Cu6Al5 in Cmmm, (100) surface / r²SCAN / surface energy: 1.2 J/m2
CrSn$_{7}$O$_{16}$ (chromium tin oxide) in Immm, #71, (11-1)-oriented surface / r²SCAN (remark: may be polar) / surface energy: 1.4 J/m2
Mg-Pt-Cu compound Mg$_{2}$PtCu$_{3}$ in R-3m, #166, (01-15)-oriented surface / r²SCAN / surface energy: 1.5 J/m2
Hf-Fe-Ga compound Hf$_{6}$FeGa$_{2}$ in P-62m, #189, (11-21)-oriented surface, no spin / PBEsol / surface energy: 2.0 J/m2
Sr$_{2}$TmBiO$_{6}$ (strontium thulium bismuth oxide) in P2$_{1}$/c, #14, (111)-oriented surface / r²SCAN / surface energy: 1.3 J/m2
Zr4PdGa in I422, (211) surface / r²SCAN / surface energy: 1.7 J/m2
Li3Ag3Sn in P63/m, (10-11) surface / r2SCAN+rVV10 / surface energy: 0.9 J/m2
Mg$_{8}$Hg$_{3}$OsS$_{12}$ (magnesium mercury osmium sulfide) in P1, #1, (01-1)-oriented surface / r²SCAN (remark: may be polar) / surface energy: 0.5 J/m2
VNi$_{27}$Si$_{26}$ (vanadium nickel silicide) in Pm-3m, #221, (110)-oriented surface / r²SCAN / surface energy: 0.7 J/m2
BaSnGe3O9 in P-6c2, (11-22) surface / r²SCAN / surface energy: 1.1 J/m2
BaLa17Sc6O36 in P1, (-111) surface / r²SCAN / surface energy: 0.9 J/m2
ScHf$_{4}$N$_{5}$ (scandium hafnium nitride) in Immm, #71, (103)-oriented surface / r²SCAN / surface energy: 2.1 J/m2
Ag$_{2}$Al$_{2}$SeS$_{3}$ in C2, #5, (20-1)-oriented surface / r2SCAN+rVV10 / surface energy: 0.6 J/m2
NiRhSb$_{6}$ (nickel rhodium antimonide) in C2/m, #12, (110)-oriented surface, no spin / r2SCAN+rVV10 / surface energy: 0.9 J/m2
Ho-Tl compound Ho$_{5}$Tl$_{3}$ in P6$_{3}$/mcm, #193, (0001)-oriented surface / r²SCAN / surface energy: 1.0 J/m2
Zr5Al3N in P63/mcm, (11-21) surface / PBEsol / surface energy: 2.0 J/m2
Ta2Nb3Mo2 in R-3m, (10-11) surface / r²SCAN / surface energy: 2.8 J/m2
β-mercury peroxide, (121)-oriented surface / r²SCAN / surface energy: 0.5 J/m2
K2Te3 in Pnma, (201) surface / r2SCAN+rVV10 / surface energy: 0.3 J/m2
Ca$_{2}$Fe$_{7}$O$_{11}$ (calcium iron oxide) in C2/m, #12, (20-3)-oriented surface / r2SCAN+rVV10 / surface energy: 1.8 J/m2
GeVO(PO$_{4}$) in Pna2$_{1}$, #33, (110)-oriented surface / r²SCAN / surface energy: 0.4 J/m2
Gd-Ni-Al compound GdNi$_{2}$Al$_{3}$ in P6/mmm, #191, (10-11)-oriented surface / r²SCAN / surface energy: 1.9 J/m2
Rb$_{16}$Hg$_{7}$NiF$_{32}$ (rubidium mercury nickel fluoride) in Pmmm, #47, (010)-oriented surface / r²SCAN / surface energy: 0.2 J/m2
La-Ni compound LaNi in Cmcm, #63, (010)-oriented surface, no spin / r2SCAN+rVV10 / surface energy: 0.8 J/m2
AgAlSiSe$_{4}$ in I-4, #82, (211)-oriented surface / r2SCAN+rVV10 / surface energy: 0.7 J/m2
SrGa(HAsO4)(AsO4)·2H2O in P21, (10-1) surface / r2SCAN+rVV10 / surface energy: 0.7 J/m2
Gd$_{8}$Ga$_{7}$BO$_{24}$ in P-1, #2, (11-1)-oriented surface / r²SCAN (remark: perhaps lowered by a distortion) / surface energy: 1.1 J/m2
NiFeS$_{4}$ (nickel iron sulfide) in P2$_{1}$/c, #14, (001)-oriented surface / r²SCAN / surface energy: 0.8 J/m2
Ag2PbGeS4 in Ama2, (110) surface / r²SCAN / surface energy: 0.3 J/m2
Cu$_{2}$GeTe$_{2}$S in Cmc2$_{1}$, #36, (100)-oriented surface / r2SCAN+rVV10 / surface energy: 0.3 J/m2
Sr2F5 in C2/m, (111) surface / r²SCAN / surface energy: 0.4 J/m2
ThTaN$_{3}$ (thorium tantalum nitride) in Pnma, #62, (101)-oriented surface / r²SCAN / surface energy: 1.7 J/m2